{"formula": "tetragonal ordered Mg0.4Zn0.6S0.8Se0.2", "sg": "I-4m2, No. 119", "xc": "PET-MAD-S 1.6 (machine-learned potential)", "formation energy per atom [eV atom⁻¹]": -1.23}
{"formula": "CuGa2AsS2", "sg": "I-4m2", "case": "+1% uniaxial strain along [100]", "xc": "PET-MAD-S 1.6+D3(BJ) (machine-learned potential)", "remark": "without LO-TO splitting", "highest phonon wavenumber at q = 0 (without LO–TO splitting) [1/cm]": 339}
{"formula": "rhombohedral Al1 B1 N2", "sg": "R3m, No. 160", "case": "at p = 5 GPa", "xc": "DFT (r2SCAN)", "remark": "doubtful", "lattice thermal conductivity κL along c at 300 K [W m-1 K-1]": 39.10}
{"formula": "tetragonal Nb2 V1 Zn1", "sg": "P4/mmm, No. 123", "xc": "DFT (r2SCAN)", "in-plane ρλ product [10⁻¹⁶ Ω m²]": 8.042, "ρλ figure of merit for c-axis transport [10⁻¹⁶ Ω m²]": 11.98}